DFT results

* amorphous 1:4:1 indium-gallium-zinc oxide, 11 non-hydroxyl O atoms (those within 4 Å of the defect) at interstitial H (charge +1; as a hydroxyl; nearest metals Ga at 2.4 Å, Ga at 2.6 Å, In at 2.6 Å, Zn at 2.8 Å and In at 3.3 Å): r²SCAN (remark: not checked against measurements; a learned potential made the glass; includes a lasting rearrangement of the glass; without the cell's charged background, about 0.2 eV higher per unit of positive charge) mean O 1s binding energy shift in the initial-state approximation, relative to the same atoms without the defect 0.09 eV
* amorphous In-Ga oxide (In:Ga = 1:2), 14 O atoms (those within 4 Å of the defect) at an O vacancy (charge +2; the missing O was bonded to 1 In and 2 Ga; nearest metals Ga at 2.1 Å, In at 2.1 Å, Ga at 2.2 Å, Ga at 2.6 Å and Ga at 3.4 Å): r²SCAN (remark: not checked against measurements; a learned potential made the glass; without the cell's charged background, about 0.2 eV higher per unit of positive charge) mean O 1s binding energy shift in the initial-state approximation, relative to the same atoms without the defect 0.25 eV
* non-crystalline Ga-Zn oxide of metal composition Ga:Zn = 1:1, 12 non-hydroxyl O atoms (those within 4 Å of the defect) at interstitial H (charge -1; as a hydroxyl; nearest metals Zn at 2.5 Å, Ga at 2.6 Å, Ga at 2.6 Å, Zn at 2.7 Å and Zn at 2.9 Å): r²SCAN (remark: not checked against measurements; a learned potential made the glass; metals trap two of the electrons; without the cell's charged background, about 0.2 eV higher per unit of positive charge) mean O 1s binding energy shift in the initial-state approximation, relative to the same atoms without the defect -0.18 eV
* non-crystalline Ga-Zn oxide of metal composition Ga:Zn = 2:1, 13 O atoms (those within 4 Å of the defect) at an O vacancy (charge 0; the missing O was bonded to 2 Ga and 2 Zn; nearest metals Zn at 2.1 Å, Ga at 2.2 Å, Ga at 2.2 Å, Zn at 2.3 Å and Ga at 3.5 Å): r²SCAN (remark: not checked against measurements; a learned potential made the glass) mean O 1s binding energy shift in the initial-state approximation, relative to the same atoms without the defect 0.00 eV
* amorphous 1:1:2 indium-gallium-zinc oxide, 11 O atoms (those within 4 Å of the defect) at an O vacancy (charge +2; the missing O was bonded to 2 In, 1 Ga and 1 Zn; nearest metals In at 2.3 Å, Zn at 2.5 Å, Ga at 2.8 Å, In at 2.8 Å and Ga at 3.0 Å): r²SCAN (remark: not checked against measurements; a learned potential made the glass; without the cell's charged background, about 0.2 eV higher per unit of positive charge) mean O 1s binding energy shift in the initial-state approximation, relative to the same atoms without the defect 0.21 eV
* non-crystalline In-Zn oxide of metal composition In:Zn = 5:1, 11 O atoms (those within 4 Å of the defect) at interstitial H (charge -1; as H on metal; nearest metals In at 1.8 Å, In at 1.9 Å, In at 3.0 Å, In at 3.5 Å and Zn at 3.6 Å): r²SCAN (remark: not checked against measurements; a learned potential made the glass; usually not the lowest form at this charge; without the cell's charged background, about 0.2 eV higher per unit of positive charge) mean O 1s binding energy shift in the initial-state approximation, relative to the same atoms without the defect -0.09 eV
* amorphous 2:1:3 indium-gallium-zinc oxide, 10 non-hydroxyl O atoms (those within 4 Å of the defect) at interstitial H (charge -1; as a hydroxyl; nearest metals Zn at 2.3 Å, Zn at 2.3 Å, Zn at 2.5 Å, Zn at 2.6 Å and Zn at 2.8 Å): r²SCAN (remark: not checked against measurements; a learned potential made the glass; metals trap two of the electrons, and in HSE06 such forms are almost never as stable as charge +1; includes a lasting rearrangement of the glass; without the cell's charged background, about 0.2 eV higher per unit of positive charge) mean O 1s binding energy shift in the initial-state approximation, relative to the same atoms without the defect -0.11 eV
* amorphous Ga-Zn oxide (Ga:Zn = 1:2), 11 O atoms (those within 4 Å of the defect) at interstitial H (charge -1; as H on metal; nearest metals Zn at 1.7 Å, Ga at 1.7 Å, Ga at 2.7 Å, Zn at 2.8 Å and Zn at 3.1 Å): r²SCAN (remark: not checked against measurements; a learned potential made the glass; usually not the lowest form at this charge; without the cell's charged background, about 0.2 eV higher per unit of positive charge) mean O 1s binding energy shift in the initial-state approximation, relative to the same atoms without the defect -0.08 eV